[rev-vdW-DF2//r2SCAN+rVV10] OH-terminated α-cristobalite SiO2(101), 4.9 single SiOH/nm², reaction O-H* + Si(nPr)(OMe)3 → O-Si(OMe)3* + C3H8 (first ligand exchange), 1.63 nm² surface cell (remark: r2SCAN+rVV10 missed its lab check on barriers; a higher saddle may lie on the way): activation barrier (from the adsorbed state) = 2.02 eV, transition-state energy (relative to the separated reactants) = 0.97 eV, reverse barrier (from the adsorbed products) = 2.85 eV
[rev-vdW-DF2//r2SCAN+rVV10] Si(100)-(2×1):OH,H with one OH and one H per dimer and the OH groups aligned along one side of the row, reaction O-H* + O-MoO2Cl* → (O)2MoO2* + HCl (later ligand exchange; following O-H* + MoO2Cl2 → O-MoO2Cl* + HCl; the grafted Mo is bonded to one O of the surface), 1.18 nm² surface cell (remark: r2SCAN+rVV10 missed its lab check on barriers): activation barrier = 0.85 eV, reverse barrier (from the adsorbed products) = 0.35 eV
[r2SCAN+rVV10] β-phase Si3N4(0001) covered by 6.0 OH and 6.0 NH per nm², reaction N-H* + Hf(NO3)4 → N-Hf(NO3)3* + HNO3, 1.50 nm² supercell (remark: this method missed its lab check on barriers; includes a surface proton's move; other bonds change too; the slab has a lower form): activation barrier (from the adsorbed state) = 2.34 eV
[HSE06-D3(BJ)//r2SCAN+rVV10 with a CCSD(T) cluster correction] H-terminated Si(001)-(2×1) with rebonded SB steps, reaction H* + H* → H2(g) (recombinative desorption) at the two atoms of the upper terrace's last dimer (Ge-H and Ge-H), 4.73 nm² surface cell (remark: r2SCAN+rVV10 missed its lab check on barriers): activation barrier = 2.34 eV, reverse barrier (from the adsorbed products) = 0.92 eV